Calculated properties

We ran r2SCAN+rVV10 on an F atom (bonded to C; one of 2 alike) of intact adsorbed CHF3 on bare anatase TiO2(101) (coverage 0.86 per nm²) and found that its bond length F-C is 1.33 Å and its height above the adsorbate-free surface's top heavy atom is 2.8 Å.
When an F atom (in C5HF6O2; bonded to C; one of 6 alike) of reacted hexafluoroacetylacetone (enol) (split into C5HF6O2 (on Ta) and H (on Ta)) on bare θ-TaN(0001), ending in Ta (coverage 1.12 per nm²) is calculated with r2SCAN+rVV10 (remark: the surface is metastable, as it has a lower form; other products may be lower), the bond length F-C is 1.35 Å and the height above the adsorbate-free surface's top heavy atom is 3.2 Å.
We ran r2SCAN meta-GGA on Mg on the Si site neighboring a F interstitial in 4H-carborundum (4H, q = -1, point group C1 (approximately Cs)) (remark: the structure changed as it relaxed; further local modes may be missing) and found that its bond length F-C (at the defect) is 1.430 Å, its bond length Mg-F (at the defect) is 1.772 Å and its net spin moment is 0 μB.
When an F atom (bonded to C; one of 2 alike) of intact adsorbed CHF3 on adsorbate-free β-Si3N4(0001) (coverage 0.67 × 10¹⁴ cm⁻²) is calculated with r2SCAN+rVV10 (remark: the surface is metastable, as it has a lower form; at best metastable, as a reacted form is lower), the bond length F-C is 1.29 Å and the height above the adsorbate-free surface's top heavy atom is 2.5 Å.